First-principles data

Crystal & Symmetry & Method & Magnetization M [Bohr magnetons per atom] \\
\hline
GeS (germanium(II) sulfide) & C2/m & r2SCAN+D4 & 0.0 \\